We ran DFT (r2SCAN) on CsSrRu4As4 (space group Cmmm) and found that its calculated Eg is 0.00 eV. We ran DFT (r2SCAN) on Mg3 O6 W1 (space group Ia-3) and found that its calculated Eg is 3.88 eV. When Hf4 N4 Tl3 Zr2 (space group P-6m2) is calculated with DFT (r2SCAN), the calculated Eg is 0.00 eV. When Cu1 Rb2 Ta1 Te4 (space group Fddd) is calculated with hybrid DFT (HSE06), the calculated Eg is 1.54 eV.